First-principles data

At the rSCAN level, orthorhombic Al₃Ga₂P₃Se₃ (No. 25) shows an energy of mixing from Ga5P3Se3 and Al5P3Se3 in the Pmm2 structure of -7.261 meV/atom.